Calculated properties

With r2SCANh, we obtain for Mg3STe2 (Imm2) a calculated band gap of 3.07 eV.
Calculations on tetragonal ZrPt6Cu (P4/mmm) (under 8 GPa) with r2SCAN meta-GGA yield a density of states within about 0.2 eV of the Fermi level of 0.800 states/eV per atom.